DFT results

crystal & case & theory & remark & decrease in IR intensity per cell (single-line equivalent, matched by peak height) [km/mol] \\
\hline
α-cristobalite SiO2(101) with 4.9 single silanols per nm² & loss peak (mostly the O-H stretch of weakly hydrogen-bonded OH bonded to Si) in the infrared difference spectrum (after less before, reacting groups only, field normal to the surface, 20 cm-1 line width) of the step O-SiMe3* + AlMe3 → O-AlMe2* + SiMe4 (earlier: SiMe3(NMe2) binds at O-H and loses NMe2 as HNMe2), 1.6 nm² cell & r2SCAN+rVV10 & not checked against measurements; the product may have lower forms & 15 \\